DFT results

harmonic transition-state theory on optB88-vdW//rev-vdW-DF2 gives the reaction cyclo[CH(SiI3)CHCHCHCH]* → (Cp)* + SiI3* on Si-terminated ZrSi2(021) (axes c < a < b) (remark: the same calculation in rev-vdW-DF2 missed its lab check on barriers) a log10(kf/s⁻¹) at 200 °C of 3.9, a log10(kf/s⁻¹) at 300 °C of 5.7, a log10(kf/s⁻¹) at 400 °C of 7.0, a log10 kb (s⁻¹ per site, unit coverages) at 300 °C of -0.9 and a log10 of the reaction probability per incident gas molecule at 300 °C of 0.0. harmonic transition-state theory on optB88-vdW//rev-vdW-DF2 gives decomposition of adsorbed Hf(HBr)NBr3 to adsorbed HfNBr3 and adsorbed HBr on Hf/N-terminated HfN(100) (remark: the same calculation in rev-vdW-DF2 missed its lab check on barriers; freeing the products takes more than this barrier; only an estimate, as no saddle converged; a reactant or product has no intact minimum) a log10(kf/s⁻¹) at 200 °C of 9.5, a log10(kf/s⁻¹) at 300 °C of 9.9 and a log10(kf/s⁻¹) at 400 °C of 10.2. harmonic transition-state theory on optB88-vdW//rev-vdW-DF2 gives PF3(ads) → PF2(ads) + F(ads) on NiSi(010) (Ni/Si termination, b < a < c) (remark: the same calculation in rev-vdW-DF2 missed its lab check on barriers) a log10(kf/s⁻¹) at 200 °C of 7.7, a log10(kf/s⁻¹) at 300 °C of 8.5, a log10(kf/s⁻¹) at 400 °C of 9.1, a log10 kb (s⁻¹ per site, unit coverages) at 300 °C of -0.7 and a log10 of the reaction probability per incident gas molecule at 300 °C of -0.1. harmonic transition-state theory on RPBE//rev-vdW-DF2 predicts that the reaction Ru(dmbd)(CO)3* → Ru(CH3C(CH2)C(CH2)CH2)(CO)3* + H* on Ru(10-15) precovered with 5.9 CO per nm² (1.69 nm² cell, dmbd: 2,3-dimethylbutadiene) (remark: may be too fast, as any rise to the separated fragments isn't counted) has a log10(kf/s⁻¹) at 200 °C of 8.9, a log10(kf/s⁻¹) at 300 °C of 9.5 and a log10(kf/s⁻¹) at 400 °C of 9.9. harmonic transition-state theory on RPBE//rev-vdW-DF2 gives decomposition of CoCl2* to CoCl* + Cl* on Al/Co-terminated CoAl(110) preloaded with 6.6 Cl/nm² (in-plane cell area 0.91 nm²) (remark: the saddle has no imaginary mode on a rigid slab) a log10(kf/s⁻¹) at 200 °C of 7.2, a log10(kf/s⁻¹) at 300 °C of 8.1, a log10(kf/s⁻¹) at 400 °C of 8.8, a log10 kb (s⁻¹ per site, unit coverages) at 300 °C of 9.1 and a base-10 logarithm of the reaction probability per incident gas molecule at 300 °C, if not blocked by the layer of -3.9. harmonic transition-state theory on rev-vdW-DF2 gives the reaction Si2H6* → SiH3SiH2* + H* on Si-terminated tetragonal WSi2(112) precovered with 9.6 Si per nm² (1.24 nm² cell) (remark: this method missed its lab check on clean surfaces' barriers; the surface itself rearranges) a log10(kf/s⁻¹) at 200 °C of 9.3, a log10(kf/s⁻¹) at 300 °C of 9.7, a log10(kf/s⁻¹) at 400 °C of 10.0, a log10 kb (s⁻¹ per site, unit coverages) at 300 °C of 4.1 and a log10 of the reaction probability per incident gas molecule at 300 °C of -0.3. harmonic transition-state theory on rev-vdW-DF2 gives the reaction Co(tmeda)Cl2* → Co(tmeda)Cl* + Cl* on Si-terminated CoSi2(111) precovered with 8.1 Cl per nm² (1.49 nm² cell, tmeda: tetramethylethylenediamine) (remark: this method missed its lab check on clean surfaces' barriers; the surface itself rearranges; the barrier may be far too high, as the path may not begin at the reactant's lowest pose; only an estimate, as no saddle converged; may be too fast, as any rise to the separated fragments isn't counted) a log10(kf/s⁻¹) at 200 °C of -8.3, a log10(kf/s⁻¹) at 300 °C of -4.7 and a log10(kf/s⁻¹) at 400 °C of -2.1. harmonic transition-state theory on r2SCAN+rVV10//rev-vdW-DF2 gives CC(O)CCO* dissociation into CC(C)O* and CO* on Ir(100) (remark: the same calculation in rev-vdW-DF2 missed its lab check on barriers) a log10(kf/s⁻¹) at 200 °C of 9.4, a log10(kf/s⁻¹) at 300 °C of 10.1, a log10(kf/s⁻¹) at 400 °C of 10.5 and a log10 kb (s⁻¹ per site, unit coverages) at 300 °C of 2.0. harmonic transition-state theory on RPBE//rev-vdW-DF2 gives the reaction Ta(N(CH3)2)4(NH)* + H* → Ta(N(CH3)2)3(NH)* + HN(CH3)2* on N-terminated ε-TaN(10-11) a log10 of the forward reaction rate per site in s⁻¹ at unit coverages and 200 °C of -9.8, a log10 of the forward reaction rate per site in s⁻¹ at unit coverages and 300 °C of -5.8, a log10 of the forward reaction rate per site in s⁻¹ at unit coverages and 400 °C of -3.0 and a log10 kb (s⁻¹ per site, unit coverages) at 300 °C of -21.1. harmonic transition-state theory on optB88-vdW//rev-vdW-DF2 gives MoO2Br2* + SiH3* -> MoO2Br* + SiH3Br* on Si-terminated Mo5Si3 (110) (remark: the same calculation in rev-vdW-DF2 missed its lab check on barriers; a much lower path may exist; further bonds break past the saddle) a log10 of the forward reaction rate per site in s⁻¹ at unit coverages and 200 °C of -7.2, a log10 of the forward reaction rate per site in s⁻¹ at unit coverages and 300 °C of -3.5, a log10 of the forward reaction rate per site in s⁻¹ at unit coverages and 400 °C of -1.0 and a log10 kb (s⁻¹ per site, unit coverages) at 300 °C of -1.8. harmonic transition-state theory on r2SCAN+rVV10//rev-vdW-DF2 predicts that the reaction Co(tmeda)Cl2* → Co(CH3N(CH2)CH2CH2N(CH3)CH3)Cl2* + H* on Co/Si-terminated CoSi(100) precovered with 14.1 Si per nm² (1.56 nm² cell, tmeda: tetramethylethylenediamine) (remark: the same calculation in rev-vdW-DF2 missed its lab check on clean surfaces' barriers; the surface itself rearranges; an adsorbed state may be short-lived; the energy of spin polarization is rev-vdW-DF2's; the slab's lower magnetic state isn't used; may be too fast, as any rise to the separated fragments isn't counted) has a log10(kf/s⁻¹) at 200 °C of -2.6, a log10(kf/s⁻¹) at 300 °C of 0.4 and a log10(kf/s⁻¹) at 400 °C of 2.5. harmonic transition-state theory on rev-vdW-DF2 gives the reaction HI* → H* + I* on Mo(110) precovered with 1.1 PhMe per nm² (1.75 nm² cell) (remark: this method missed its lab check on clean surfaces' barriers) a log10(kf/s⁻¹) at 200 °C of 12.7, a log10(kf/s⁻¹) at 300 °C of 12.7, a log10(kf/s⁻¹) at 400 °C of 12.7 and a log10 kb (s⁻¹ per site, unit coverages) at 300 °C of -9.0. harmonic transition-state theory on RPBE//rev-vdW-DF2 predicts that RhF6(ads) → RhF5(ads) + F(ads) on Si-terminated RhSi(011), MnP structure with axes b < a < c, at an Rh precoverage of 20.2 nm⁻² (in-plane cell area 1.58 nm²) (remark: an adsorbed state may be short-lived; may be too fast, as any rise to the separated fragments isn't counted) has a log10(kf/s⁻¹) at 200 °C of 8.9, a log10(kf/s⁻¹) at 300 °C of 9.6 and a log10(kf/s⁻¹) at 400 °C of 10.0. harmonic transition-state theory on optB88-vdW//rev-vdW-DF2 predicts that the reaction Cu(Me-amd)* → Cu* + Me-amd* on Al-terminated θ-CuAl2(001) precovered with 6.2 C2H5 per nm² (1.46 nm² cell, Me-amd: N,N'-dimethylacetamidinate) (remark: the same calculation in rev-vdW-DF2 missed its lab check on clean surfaces' barriers; the surface itself rearranges; the layer rearranges into a higher form than its reference, and a lower one may exist; the layer has a lower arrangement that the search missed; the barrier may be far too high, as the path may not begin at the reactant's lowest pose; the saddle has no imaginary mode on a rigid slab; may be too fast, as any rise to the separated fragments isn't counted) has a log10(kf/s⁻¹) at 200 °C of 7.3, a log10(kf/s⁻¹) at 300 °C of 8.0 and a log10(kf/s⁻¹) at 400 °C of 8.6. harmonic transition-state theory on r2SCAN+rVV10//rev-vdW-DF2 gives the reaction Ni(CH2CHCH2)(Cp)* → Ni(CH2CHCH)(Cp)* + H* on Si-terminated NiSi2(111) precovered with 2.6 N(CH3)2 per nm² (in-plane cell area 1.15 nm²) (remark: the same calculation in rev-vdW-DF2 missed its lab check on clean surfaces' barriers; may be too fast, as any rise to the separated fragments isn't counted) a log10(kf/s⁻¹) at 200 °C of 0.1, a log10(kf/s⁻¹) at 300 °C of 2.5, a log10(kf/s⁻¹) at 400 °C of 4.2 and a base-10 logarithm of the reaction probability per incident gas molecule at 300 °C, if not blocked by the layer of -3.8. harmonic transition-state theory on rev-vdW-DF2 predicts that the reaction Al(C2H5)2(EtCp)* → Al(C2H5)(EtCp)* + C2H5* on Al-terminated Ni2Al3(10-11) (remark: this method missed its lab check on barriers; an adsorbate's ring lies on the surface, and has nearly left its metal) has a log10(kf/s⁻¹) at 200 °C of 4.5, a log10(kf/s⁻¹) at 300 °C of 5.8, a log10(kf/s⁻¹) at 400 °C of 6.7 and a log10 kb (s⁻¹ per site, unit coverages) at 300 °C of 1.4. harmonic transition-state theory on optB88-vdW//rev-vdW-DF2 predicts that the reaction NiCp(NO)* → Ni(cyclo[CCHCHCHCH])(NO)* + H* on Ni-terminated δ-Ni2Si(100) (axes b < a < c) precovered with 13.4 Si per nm² (in-plane cell area 1.05 nm²) (remark: the same calculation in rev-vdW-DF2 missed its lab check on clean surfaces' barriers; an adsorbed state may be short-lived; the surface itself rearranges; may be too fast, as any rise to the separated fragments isn't counted) has a log10(kf/s⁻¹) at 200 °C of -5.2, a log10(kf/s⁻¹) at 300 °C of -2.1 and a log10(kf/s⁻¹) at 400 °C of 0.0. harmonic transition-state theory on optB88-vdW//rev-vdW-DF2 gives SiHCl3* dissociation to SiHCl2* + Cl* on the (112) face of Si-terminated tetragonal MoSi2 carrying 8.1 CO per nm² (in-plane cell area 1.24 nm²) (remark: the same calculation in rev-vdW-DF2 missed its lab check on clean surfaces' barriers; the surface itself rearranges; the layer rearranges into a lower form than its reference; an adsorbed state may be short-lived; the layer has a lower arrangement that the search missed; the barrier may be too high, as the path starts above the reactants' lowest state; counts from the reactant's rearranged layer; the top may be too high, as its layer is in a higher form than the reactant's; may include a further rebuilding of the surface; a lower path, on which other bonds change too, may exist; may be too fast, as any rise to the separated fragments isn't counted) a log10(kf/s⁻¹) at 200 °C of -4.1, a log10(kf/s⁻¹) at 300 °C of -1.3 and a log10(kf/s⁻¹) at 400 °C of 0.6. harmonic transition-state theory on r2SCAN+rVV10//rev-vdW-DF2 gives the reaction WH2Cp2* + H* → WHCp2* + H2* on W(110) (remark: the same calculation in rev-vdW-DF2 missed its lab check on barriers; an adsorbate's ring lies on the surface, and has nearly left its metal; the barrier may be far too high, as the path may not begin at the reactant's lowest pose) a log10 of the forward reaction rate per site in s⁻¹ at unit coverages and 200 °C of -7.0, a log10 of the forward reaction rate per site in s⁻¹ at unit coverages and 300 °C of -3.3, a log10 of the forward reaction rate per site in s⁻¹ at unit coverages and 400 °C of -0.7 and a log10 kb (s⁻¹ per site, unit coverages) at 300 °C of 3.4. harmonic transition-state theory on RPBE//rev-vdW-DF2 gives the reaction SiCl2I* → SiClI* + Cl* on Sc/Si-terminated ScSi(010) (axes c < a < b) a log10(kf/s⁻¹) at 200 °C of 11.6, a log10(kf/s⁻¹) at 300 °C of 11.8, a log10(kf/s⁻¹) at 400 °C of 11.9 and a log10 kb (s⁻¹ per site, unit coverages) at 300 °C of 2.7. harmonic transition-state theory on r2SCAN+rVV10//rev-vdW-DF2 predicts that the reaction Ti(CH3CH(CH3)O)4* → Ti(CH3CH(CH3)O)3* + CH3CH(CH3)O* on Si-terminated C54-TiSi2(111) (remark: the same calculation in rev-vdW-DF2 missed its lab check on barriers) has a log10(kf/s⁻¹) at 200 °C of -2.8, a log10(kf/s⁻¹) at 300 °C of -0.2 and a log10(kf/s⁻¹) at 400 °C of 1.7. harmonic transition-state theory on optB88-vdW//rev-vdW-DF2 gives SiH3N(CH3)2* → N(CH3)2* + SiH3* on Br-precovered, Si-terminated NbSi2(10-12) (6.5 Br/nm²) (in-plane cell area 1.53 nm²) (remark: the same calculation in rev-vdW-DF2 missed its lab check on clean surfaces' barriers; the surface itself rearranges; may be too fast, as any rise to the separated fragments isn't counted) a log10(kf/s⁻¹) at 200 °C of -11.9, a log10(kf/s⁻¹) at 300 °C of -8.2, a log10(kf/s⁻¹) at 400 °C of -5.7 and a base-10 logarithm of the reaction probability per incident gas molecule at 300 °C, if not blocked by the layer of -19.8. harmonic transition-state theory on RPBE//rev-vdW-DF2 predicts that the step in which adsorbed CH3NCH and adsorbed O react to give adsorbed CH3NC and adsorbed OH on Ni(111) has a log10 of the forward reaction rate per site in s⁻¹ at unit coverages and 200 °C of 1.8, a log10 of the forward reaction rate per site in s⁻¹ at unit coverages and 300 °C of 4.0, a log10 of the forward reaction rate per site in s⁻¹ at unit coverages and 400 °C of 5.5 and a log10 kb (s⁻¹ per site, unit coverages) at 300 °C of -0.2. harmonic transition-state theory on RPBE//rev-vdW-DF2 predicts that Al(C2H5)3* → Al(C2H5)2* + C2H5* over RhAl(110) terminated by Al and Rh, CH2CHCH2 precoverage 3.0 nm⁻² (in-plane cell area 1.01 nm²) (remark: it may split as it lands; the barrier may be too high, as the path starts above the reactants' lowest state; no saddle was found on the path; may be too fast, as any rise to the separated fragments isn't counted; the reactant is unbound in this method, so this means little) has a log10(kf/s⁻¹) at 200 °C of 4.4, a log10(kf/s⁻¹) at 300 °C of 5.8 and a log10(kf/s⁻¹) at 400 °C of 6.9.